Computed values

Task: estimate the r2SCAN meta-GGA result for tetragonal calcium tungstate.
Answer: c44 34.20 GPa, Hill-averaged Poisson ratio 0.305, aggregate compressional wave velocity VP 4.720 km/s, aggregate shear-wave velocity VS 2.501 km/s and Debye characteristic temperature from elastic data 353.1 K
Experimentally, it has a C44 of 34 GPa (single crystal, 293 K), a Poisson's ratio of 0.31 (tetragonal, 293 K, Hill average of measured adiabatic single-crystal elastic constants), a longitudinal speed of sound of 4.616 km/s (tetragonal, 293 K, Hill average of measured adiabatic single-crystal elastic constants), a transverse speed of sound of 2.472 km/s (tetragonal, 293 K, Hill average of measured adiabatic single-crystal elastic constants) and a Debye temperature of 349.5 K (tetragonal, 293 K, from elastic constants, Hill average of single-crystal elastic constants).

Task: estimate the DFT (PBEsol) result for trigonal Al₂Hf₃Mo (space group P3̄m1, No. 164).
Answer: c44 55.91 GPa, Hill-averaged Poisson ratio 0.308, aggregate compressional wave velocity VP 4.634 km/s, aggregate shear-wave velocity VS 2.441 km/s and Debye characteristic temperature from elastic data 309.4 K

Task: estimate the PET-OMAD-S (machine-learned potential) result for trigonal CdCl₆RhTl (space group P312, No. 149).
Answer: c44 8.80 GPa, Hill-averaged Poisson ratio 0.351, aggregate compressional wave velocity VP 2.750 km/s, aggregate shear-wave velocity VS 1.318 km/s and Debye characteristic temperature from elastic data 146.3 K

Task: estimate the HSE06 hybrid DFT result for cubic GaGd₃O (space group Pm3̄m, No. 221) (remark: not the ground state).
Answer: c44 22.73 GPa, maximum atom-resolved spin moment 7.166 Bohr magnetons, Hill-averaged Poisson ratio 0.349, aggregate compressional wave velocity VP 3.655 km/s, aggregate shear-wave velocity VS 1.759 km/s and Debye characteristic temperature from elastic data 210.7 K

Task: estimate the PET-OMat-S (machine-learned potential) result for hexagonal Ag₃CaGa₂ (space group P6/mmm, No. 191).
Answer: c44 23.89 GPa, Hill-averaged Poisson ratio 0.324, aggregate compressional wave velocity VP 3.881 km/s, aggregate shear-wave velocity VS 1.983 km/s and Debye characteristic temperature from elastic data 241.7 K

Task: estimate the SevenNet-0 (machine-learned potential) result for trigonal F₆KLaPb (space group P3, No. 143).
Answer: c44 21.40 GPa, Hill-averaged Poisson ratio 0.298, aggregate compressional wave velocity VP 3.640 km/s, aggregate shear-wave velocity VS 1.953 km/s and Debye characteristic temperature from elastic data 256.7 K

Task: estimate the MACE-MPA-0 (machine-learned potential) result for tetragonal CaPdSi (space group P4/nmm, No. 129).
Answer: c44 36.20 GPa, Hill-averaged Poisson ratio 0.301, aggregate compressional wave velocity VP 4.911 km/s, aggregate shear-wave velocity VS 2.621 km/s and Debye characteristic temperature from elastic data 316.9 K

Task: estimate the PET-OMAD-S (machine-learned potential) result for B3AlAsSb3 (space group P3m1).
Answer: c44 43.62 GPa, Hill-averaged Poisson ratio 0.275, empirical-model Hv 6.893 GPa, aggregate compressional wave velocity VP 5.181 km/s, aggregate shear-wave velocity VS 2.886 km/s and Debye characteristic temperature from elastic data 359.0 K

Task: estimate the SevenNet-l3i5 (machine-learned potential) result for tetragonal NiTa₃W₂ (space group P4/mmm, No. 123).
Answer: c44 71.07 GPa, Hill-averaged Poisson ratio 0.391, aggregate compressional wave velocity VP 4.382 km/s, aggregate shear-wave velocity VS 1.855 km/s and Debye characteristic temperature from elastic data 246.3 K

Q: What does PET-OMAD-S (machine-learned potential) give for trigonal C₃Nb₄Zr₂ (space group P3̄m1, No. 164)?
A: The c44 is 31.66 GPa, the Hill-averaged Poisson ratio is 0.344, the aggregate compressional wave velocity VP is 5.663 km/s, the aggregate shear-wave velocity VS is 2.762 km/s and the Debye characteristic temperature from elastic data is 377.2 K.

Task: estimate the PET-OMat-S (machine-learned potential) result for hexagonal CTi₂V (space group P6₃/mmc, No. 194).
Answer: c44 33.50 GPa, Hill-averaged Poisson ratio 0.311, aggregate compressional wave velocity VP 6.712 km/s, aggregate shear-wave velocity VS 3.514 km/s and Debye characteristic temperature from elastic data 492.8 K

Q: What does SevenNet-l3i5 (machine-learned potential) give for hexagonal C₂NbSi (space group P6₃mc, No. 186)?
A: The c44 is 33.46 GPa, the Hill-averaged Poisson ratio is 0.350, the aggregate compressional wave velocity VP is 7.295 km/s, the aggregate shear-wave velocity VS is 3.501 km/s and the Debye characteristic temperature from elastic data is 506.1 K.

Task: estimate the PET-OMat-S (machine-learned potential) result for Ta3TiW2C3 (space group P3m1) (remark: doubtful: the cell is unstable against strain in DFT).
Answer: c44 90.12 GPa, Hill-averaged Poisson ratio 0.287, aggregate compressional wave velocity VP 5.359 km/s, aggregate shear-wave velocity VS 2.930 km/s and Debye characteristic temperature from elastic data 410.0 K

Q: What does PET-OMAD-S (machine-learned potential) give for ZrGeO4 (space group I41/a) (at 15 GPa)?
A: The c44 is 86.50 GPa, the Hill-averaged Poisson ratio is 0.344, the aggregate compressional wave velocity VP is 8.014 km/s, the aggregate shear-wave velocity VS is 3.907 km/s and the Debye characteristic temperature from elastic data is 611.1 K.

Task: estimate the PET-MAD-S 1.6 (machine-learned potential) result for Hf2CTe (space group R-3m).
Answer: c44 97.77 GPa, Hill-averaged Poisson ratio 0.204, aggregate compressional wave velocity VP 4.836 km/s, aggregate shear-wave velocity VS 2.947 km/s and Debye characteristic temperature from elastic data 372.6 K

Task: estimate the MACE-MPA-0 (machine-learned potential) result for Hf2CoZnGe2 (space group P3m1).
Answer: c44 85.01 GPa, Hill-averaged Poisson ratio 0.283, aggregate compressional wave velocity VP 4.691 km/s, aggregate shear-wave velocity VS 2.579 km/s and Debye characteristic temperature from elastic data 338.0 K

Q: What does PET-MAD-S 1.6 (machine-learned potential) give for tetragonal Cl₆IrLiTl₂ (space group I4/m, No. 87)?
A: The c44 is 9.53 GPa, the Hill-averaged Poisson ratio is 0.347, the aggregate compressional wave velocity VP is 2.693 km/s, the aggregate shear-wave velocity VS is 1.305 km/s and the Debye characteristic temperature from elastic data is 151.5 K.

Q: What does SevenNet-l3i5 (machine-learned potential) give for rhombohedral Be₂CdSe₅Zn₂ (space group R3m, No. 160)?
A: The c44 is 19.79 GPa, the Hill-averaged Poisson ratio is 0.323, the aggregate compressional wave velocity VP is 4.246 km/s, the aggregate shear-wave velocity VS is 2.173 km/s and the Debye characteristic temperature from elastic data is 257.4 K.

Q: What does MACE-MPA-0 (machine-learned potential) give for rhombohedral AlGa₂O₆Sc (space group R3̄, No. 148)?
A: The c44 is 68.59 GPa, the Hill-averaged Poisson ratio is 0.264, the aggregate compressional wave velocity VP is 7.646 km/s, the aggregate shear-wave velocity VS is 4.330 km/s and the Debye characteristic temperature from elastic data is 654.0 K.

Q: What does MACE-MPA-0 (machine-learned potential) give for hexagonal CuGaPt (space group P6₃/mmc, No. 194)?
A: The c44 is 21.45 GPa, the Hill-averaged Poisson ratio is 0.386, the aggregate compressional wave velocity VP is 4.174 km/s, the aggregate shear-wave velocity VS is 1.796 km/s and the Debye characteristic temperature from elastic data is 250.6 K.

Q: What does DFT (PBEsol) give for tetragonal Ba₂NPSr (space group P4/mmm, No. 123)?
A: The c44 is 29.53 GPa, the Hill-averaged Poisson ratio is 0.231, the aggregate compressional wave velocity VP is 4.252 km/s, the aggregate shear-wave velocity VS is 2.516 km/s and the Debye characteristic temperature from elastic data is 271.9 K.

Q: What does PET-OMAD-S (machine-learned potential) give for trigonal Ca₂GeTe₃ (space group P3̄m1, No. 164)?
A: The c44 is 38.24 GPa, the Hill-averaged Poisson ratio is 0.226, the aggregate compressional wave velocity VP is 3.897 km/s, the aggregate shear-wave velocity VS is 2.320 km/s and the Debye characteristic temperature from elastic data is 247.2 K.

Q: What does PET-OMat-S (machine-learned potential) give for Ga3AlP2Bi2 (space group R3m)?
A: The c44 is 23.49 GPa, the Hill-averaged Poisson ratio is 0.292, the aggregate compressional wave velocity VP is 3.777 km/s, the aggregate shear-wave velocity VS is 2.046 km/s and the Debye characteristic temperature from elastic data is 226.7 K.

Q: What does PET-OMAD-S (machine-learned potential) give for tetragonal As₂Si₂TaV (space group P4mm, No. 99)?
A: The c44 is 109.2 GPa, the Hill-averaged Poisson ratio is 0.223, the aggregate compressional wave velocity VP is 6.058 km/s, the aggregate shear-wave velocity VS is 3.617 km/s and the Debye characteristic temperature from elastic data is 483.6 K.